added oxygen atom in amorphous Ti35Al15N50, mean of per-cell values, not corrected for tunneling; r2SCAN + harmonic transition-state theory (remark: not checked against measurements; the glass itself settled at a saddle, which makes this unsure; one hop may have a higher saddle; a most stable site has a host atom moved to another place, and a lower one may have been missed; leaves out a cell with no converged saddle; for H in metallic glasses such barriers are mostly above the measured ones; a learned potential made the glass; may be off by several orders of magnitude); log₁₀(D/m² s⁻¹) at 25 °C -61.3; log₁₀(D/m² s⁻¹) at 100 °C -50.3; log₁₀(D/m² s⁻¹) at 400 °C -30.8
Ru2Al3 (I4/mmm), diffusion of interstitial bromine, along the fastest diffusion direction, in the (001) plane; PBEsol + harmonic transition-state theory on rescaled r2SCAN geometries and vibrations (remark: not checked against measurements; the small cell strains the interstitial, raising its energy; the small cell strains the saddle, raising its energy; most of the impurity would be trapped at vacancies, so a measured diffusivity would be lower; reaching this path from the most stable site may cost more); log₁₀ D (D in m²/s) at 100 °C -33.7; log₁₀ D (D in m²/s) at 400 °C -21.4; log₁₀ D (D in m²/s) at 800 °C -15.7; diffusion E_a (local Arrhenius slope, 400 °C) 2.05 eV; log₁₀ of the diffusivity prefactor in m²/s at 400 °C -6.1
WSi2 (tungsten silicide) (I4/mmm), diffusion of interstitial sulfur, along the fastest diffusion direction, in the (001) plane; r2SCAN + harmonic transition-state theory (remark: not checked against measurements; most of the impurity would be trapped at vacancies, so a measured diffusivity would be lower); log₁₀ D (D in m²/s) at 100 °C -20.3; log₁₀ D (D in m²/s) at 400 °C -14.1; log₁₀ D (D in m²/s) at 800 °C -11.2; diffusion E_a (local Arrhenius slope, 400 °C) 1.02 eV; log₁₀ of the diffusivity prefactor in m²/s at 400 °C -6.4
RuO2 (ruthenia) (P42/mnm), diffusion of interstitial sulfur, slowest diffusion direction, almost isotropic; RPBE + harmonic transition-state theory on rescaled r2SCAN geometries and vibrations (remark: not checked against measurements; run without spin, though r2SCAN would give the crystal moments; a lower path may have been missed; most of the impurity would be trapped at vacancies, so a measured diffusivity would be lower); log₁₀ D (D in m²/s) at 100 °C -24.3; log₁₀ D (D in m²/s) at 400 °C -16.2; log₁₀ D (D in m²/s) at 800 °C -12.4; diffusion E_a (local Arrhenius slope, 400 °C) 1.35 eV; log₁₀ of the diffusivity prefactor in m²/s at 400 °C -6.1
MoSi2 (I4/mmm), P migration by the interstitial mechanism, on the way P takes a site of Si and pushes that atom out, in the slowest direction, within the (001) plane; PBEsol + harmonic transition-state theory on rescaled r2SCAN geometries and vibrations (remark: not checked against measurements; most of the impurity would be trapped at vacancies, so a measured diffusivity would be lower); log₁₀ D (D in m²/s) at 100 °C -27.6; log₁₀ D (D in m²/s) at 400 °C -18.2; log₁₀ D (D in m²/s) at 800 °C -13.8; diffusion E_a (local Arrhenius slope, 400 °C) 1.55 eV; log₁₀ of the diffusivity prefactor in m²/s at 400 °C -6.5
Ni3Al (trinickel aluminide) (Pm-3m), diffusion of interstitial phosphorus, via a kick-out step in which P replaces a lattice Ni atom; RPBE + harmonic transition-state theory on rescaled r2SCAN geometries and vibrations (remark: not checked against measurements; run without spin, though r2SCAN would give the crystal moments; most of the impurity would be trapped at vacancies, so a measured diffusivity would be lower); log₁₀ D (D in m²/s) at 100 °C -27.1; log₁₀ D (D in m²/s) at 400 °C -17.5; log₁₀ D (D in m²/s) at 800 °C -13.0; diffusion E_a (local Arrhenius slope, 400 °C) 1.60 eV; log₁₀ of the diffusivity prefactor in m²/s at 400 °C -5.5
Ni (nickel) (Fm-3m), diffusion of interstitial bromine, ferromagnetic phase; PBEsol + harmonic transition-state theory on rescaled RPBE geometries and vibrations (remark: not checked against measurements; the small cell strains the interstitial, raising its energy; the small cell strains the saddle, raising its energy; most of the impurity would be trapped at vacancies, so a measured diffusivity would be lower); log₁₀ D (D in m²/s) at 100 °C -15.6; log₁₀ D (D in m²/s) at 400 °C -12.0; log₁₀ D (D in m²/s) at 800 °C -10.3; diffusion E_a (local Arrhenius slope, 400 °C) 0.60 eV; log₁₀ of the diffusivity prefactor in m²/s at 400 °C -7.5
Ta2C (P-3m1), Cl migration by the interstitial mechanism, at rest Cl takes a site of C and pushes that atom out, in the fastest direction, within the (001) plane; PBEsol + harmonic transition-state theory on rescaled r2SCAN geometries and vibrations (remark: not checked against measurements; the lowest interstitial has a host atom off its site, which may take a high barrier to reach; in the undisturbed crystal it would dissolve less, bind to vacancies more strongly and perhaps move faster; one saddle of the network is mostly a move of host atoms, with an assumed prefactor; one hop wasn't confirmed by a DFT saddle, so a barrier may be higher; most of the impurity would be trapped at vacancies, so a measured diffusivity would be lower; reaching this path from the most stable site may cost more); log₁₀ D (D in m²/s) at 100 °C -43.2; log₁₀ D (D in m²/s) at 400 °C -27.2; log₁₀ D (D in m²/s) at 800 °C -19.9; diffusion E_a (local Arrhenius slope, 400 °C) 2.65 eV; log₁₀ of the diffusivity prefactor in m²/s at 400 °C -7.4
RhSi (rhodium monosilicide) (Pnma), diffusion of interstitial phosphorus, resting configuration: P substituting for Si, displaced Si atom pushed off its site, minimum-diffusivity direction [100]; PBEsol + harmonic transition-state theory on rescaled r2SCAN geometries and vibrations (remark: not checked against measurements; the lowest interstitial has a host atom off its site, which may take a high barrier to reach; in the undisturbed crystal it would dissolve less, bind to vacancies more strongly and perhaps move faster; one saddle of the network is mostly a move of host atoms, with an assumed prefactor; one hop wasn't confirmed by a DFT saddle, so a barrier may be higher; most of the impurity would be trapped at vacancies, so a measured diffusivity would be lower; reaching this path from the most stable site may cost more); log₁₀ D (D in m²/s) at 100 °C -23.6; log₁₀ D (D in m²/s) at 400 °C -16.3; log₁₀ D (D in m²/s) at 800 °C -12.8; diffusion E_a (local Arrhenius slope, 400 °C) 1.23 eV; log₁₀ of the diffusivity prefactor in m²/s at 400 °C -7.1
added nitrogen atom in amorphous Al60Ti40, mean of per-cell values, not corrected for tunneling; r2SCAN + harmonic transition-state theory (remark: not checked against measurements; for H in metallic glasses such barriers are mostly above the measured ones; a learned potential made the glass; may be off by several orders of magnitude); log₁₀(D/m² s⁻¹) at 25 °C -39.8; log₁₀(D/m² s⁻¹) at 100 °C -33.2; log₁₀(D/m² s⁻¹) at 400 °C -21.4
OsAl (Pm-3m), Br migration by the interstitial mechanism; r2SCAN+rVV10 + harmonic transition-state theory on rescaled r2SCAN geometries and vibrations (remark: not checked against measurements; the small cell strains the interstitial, raising its energy; the small cell strains the saddle, raising its energy; most of the impurity would be trapped at vacancies, so a measured diffusivity would be lower); log₁₀ D (D in m²/s) at 100 °C -20.4; log₁₀ D (D in m²/s) at 400 °C -14.2; log₁₀ D (D in m²/s) at 800 °C -11.3; diffusion E_a (local Arrhenius slope, 400 °C) 1.04 eV; log₁₀ of the diffusivity prefactor in m²/s at 400 °C -6.4
ScAl (Pm-3m), diffusion of interstitial sulfur; PBEsol + harmonic transition-state theory on rescaled r2SCAN geometries and vibrations (remark: not checked against measurements; the whole cell distorts at a saddle, so it may depend much on the cell's size; most of the impurity would be trapped at vacancies, so a measured diffusivity would be lower); log₁₀ D (D in m²/s) at 100 °C -19.3; log₁₀ D (D in m²/s) at 400 °C -13.4; log₁₀ D (D in m²/s) at 800 °C -10.6; diffusion E_a (local Arrhenius slope, 400 °C) 0.98 eV; log₁₀ of the diffusivity prefactor in m²/s at 400 °C -6.0
MoN (molybdenum mononitride) (Pnma), diffusion of interstitial chlorine, resting configuration: Cl substituting for N, displaced N atom pushed off its site, minimum-diffusivity direction [001]; r2SCAN+rVV10 + harmonic transition-state theory on rescaled r2SCAN geometries and vibrations (remark: not checked against measurements; the small cell strains the interstitial, raising its energy; the small cell strains the saddle, raising its energy; an unconverged hop may be higher; a lower path may have been missed; most of the impurity would be trapped at vacancies, so a measured diffusivity would be lower); log₁₀ D (D in m²/s) at 100 °C -75.8; log₁₀ D (D in m²/s) at 400 °C -44.9; log₁₀ D (D in m²/s) at 800 °C -30.6; diffusion E_a (local Arrhenius slope, 400 °C) 5.14 eV; log₁₀ of the diffusivity prefactor in m²/s at 400 °C -6.4
TaB2 (tantalum diboride) (P6/mmm), diffusion of interstitial chlorine, slowest diffusion direction, almost isotropic; RPBE + harmonic transition-state theory on rescaled r2SCAN geometries and vibrations (remark: not checked against measurements; the real crystal is probably full of vacancies, unlike this ideal one; the small cell strains the interstitial, raising its energy; the small cell strains the saddle, raising its energy; most of the impurity would be trapped at vacancies, so a measured diffusivity would be lower); log₁₀ D (D in m²/s) at 100 °C -19.6; log₁₀ D (D in m²/s) at 400 °C -13.6; log₁₀ D (D in m²/s) at 800 °C -10.8; diffusion E_a (local Arrhenius slope, 400 °C) 0.99 eV; log₁₀ of the diffusivity prefactor in m²/s at 400 °C -6.2
Re (rhenium) (P63/mmc), diffusion of interstitial nitrogen, along [001], the fastest diffusion direction; PBEsol + harmonic transition-state theory on rescaled r2SCAN geometries and vibrations (remark: the same calculation in r2SCAN missed its lab check on diffusivities); log₁₀ D (D in m²/s) at 100 °C -33.2; log₁₀ D (D in m²/s) at 400 °C -20.8; log₁₀ D (D in m²/s) at 800 °C -15.0; diffusion E_a (local Arrhenius slope, 400 °C) 2.08 eV; log₁₀ of the diffusivity prefactor in m²/s at 400 °C -5.3
an extra N atom in amorphous Ru72B28, mean over cells, no tunneling; RPBE + harmonic transition-state theory on rescaled r2SCAN geometries and vibrations (remark: not checked against measurements; a most stable site has a host atom moved to another place, and a lower one may have been missed; an unconverged hop may be higher; for H in metallic glasses such barriers are mostly above the measured ones; a learned potential made the glass; may be off by several orders of magnitude); log₁₀(D/m² s⁻¹) at 25 °C -32.1; log₁₀(D/m² s⁻¹) at 100 °C -27.0; log₁₀(D/m² s⁻¹) at 400 °C -17.9
NiSi (nickel monosilicide) (Pnma), diffusion of interstitial oxygen, along [100], the slowest diffusion direction; PBEsol + harmonic transition-state theory on rescaled r2SCAN geometries and vibrations (remark: not checked against measurements); log₁₀ D (D in m²/s) at 100 °C -17.3; log₁₀ D (D in m²/s) at 400 °C -12.4; log₁₀ D (D in m²/s) at 800 °C -10.2; diffusion E_a (local Arrhenius slope, 400 °C) 0.80 eV; log₁₀ of the diffusivity prefactor in m²/s at 400 °C -6.4